## CaMn₂P₂ (P3̄m1, trigonal)
DFT-PBEsol results
lattice constant a: 3.730 Å
lattice constant c: 6.693 Å
density: 4.364 g/cm³
mean distance to the nearest neighbour: 2.357 Å
shortest distance between two atoms: 2.229 Å

## (0 1 0) AsGa₃P₂ surface (Imm2, orthorhombic), 17.8 Å film
SCAN results
electron affinity: 4.2 eV

## CdCl₂ (R3̄m, rhombohedral), sheet, 2 layers
PBEsol+D3 results
electron affinity: 4.4 eV

## AgIn₃ (I4/mmm, tetragonal)
DFT-PBE results
remark: doubtful: the cell and its end members may not have kept one structure
energy of mixing from In and Ag in the I4/mmm structure: 44.53 meV/atom

## Co₃FeMnNi₃ (P4mm, tetragonal), Ir atom occupying a Co lattice site (next to 4 Co, 4 Mn and 4 Ni), 16.7% Ir
DFT-PBEsol results
lattice constant a: 3.520 Å
lattice constant c: 6.999 Å
mean distance from the doped site to its 12 nearest neighbours: 2.513 Å
change in volume per atom: 2.716 %

## HfSiO4 (Cmmm), (010) surface, 16.3 Å film
DFT-PBE results
remark: doubtful: it includes the strain energy of another functional's geometry
surface energy: 1.2 J/m2

## Mo₆S₈Sb (R3̄, rhombohedral), neutral S vacancy defect (next to 4 Mo), 30-atom cell
DFT-PBE results
density of states within about 0.4 eV of the Fermi level: 0.459 states/eV per atom

## wurtzite AlSb (P63mc), (11-20) surface, 8.7 Å film
DFT-PBEsol results
mean distance to the nearest neighbour: 2.647 Å
distance between the film's outermost nuclei: 7.036 Å
shortest distance between two atoms: 2.628 Å

## SeS (P2)
DFT (LDA) results
remark: doubtful: the cell and its end members may not have kept one structure
energy of mixing from Se and S in the P3121 structure: 36.17 meV/atom

## NbV2Si6 (C222)
DFT-PBEsol results
lattice constant a: 4.640 Å
lattice constant b: 7.968 Å
lattice constant c: 6.398 Å
density: 5.100 g/cm³
mean distance to the nearest neighbour: 2.486 Å
shortest distance between two atoms: 2.450 Å

## AlGaIn₂O₆ (R3, rhombohedral)
MACE-MPA-0+D3(BJ) (machine-learned potential) results
energy of formation: -2.2 eV/atom

## C₂CoN₂S₂ (C2/m, monoclinic), neutral C-on-S antisite, 28-atom cell
rVV10 results
net spin moment of the cell: 4 μB
largest spin moment on one atom: 1.272 μB

## Se₂Sn (Fd3̄m, cubic)
revPBE results
remark: doubtful: it includes the strain energy of another functional's geometry
energy of formation: -0.3 eV/atom
measured: Se2Sn (P-3m1): formation enthalpy -121.34 kJ/mol, or -0.41919 eV/atom

## (1 1 0) InSb surface, 11.7 Å film
PET-MAD-S 1.6 (machine-learned potential) results
surface energy: 0.5 J/m2

## As₂GaIn₃Sb₂ (P4̄m2, tetragonal), neutral In vacancy defect (next to 4 As), 32-atom cell, from the pure elements
MACE-MPA-0 (machine-learned potential) results
defect formation energy: 2.0 eV

## (1 0 0) Bi₂O₂Se surface (I4/mmm, tetragonal), 3.9 Å film
PW91 results
computed band gap: 1.6 eV

## S₄SnZr (P2/m, monoclinic)
PBE+D3(BJ) results
lattice constant a: 5.763 Å
lattice constant b: 3.640 Å
lattice constant c: 6.395 Å
density: 4.189 g/cm³
mean distance to the nearest neighbour: 2.555 Å
mean distance from Sn to its 6 nearest neighbours: 2.584 Å

## ordered Sn₀.₂₅Ge₀.₇₅ (P6₃mc, hexagonal), neutral F interstitial, 32-atom cell, Ge-rich
DFT-PBEsol results
remark: doubtful: it includes the strain energy of another functional's geometry
defect formation energy: -2.6 eV

## AsIn₃P₂ (Imm2, orthorhombic)
PBE0 results
computed band gap: 1.6 eV

## (0 0 1) α-cristobalite O₂Si surface (P4₁2₁2, tetragonal), 7.0 Å film
HSE06@PBE results
ionization energy: 9.5 eV
measured: O2Si (amorphous): ionisation energy 9.4 eV

## IrRu₃Se₈ (R3̄, rhombohedral)
SCAN results
remark: doubtful: it includes the strain energy of another functional's geometry
energy of mixing from RuSe2 and IrSe2 in the Pa-3 structure: -5.679 meV/atom

## MnCoSi (Pnma)
DFT-PBEsol results
density of states within about 0.4 eV of the Fermi level: 0.837 states/eV per atom
spin polarisation near the Fermi level: -5.65 %
largest spin moment on one atom: 2.402 μB
measured: ordered moment 3 μB (TiNiSi type, for Mn, approximate)

## (1 1 0) InN₃Sc₂ surface (I4/mmm, tetragonal), 4.6 Å film
DFT-PBE results
computed band gap: 0.9 eV

## (101̄0) AlIn₅N₆ surface (P31m, trigonal), 15.6 Å film
DFT-PBEsol results
mean distance to the nearest neighbour: 2.030 Å
distance between the film's outermost nuclei: 14.19 Å
shortest distance between two atoms: 1.875 Å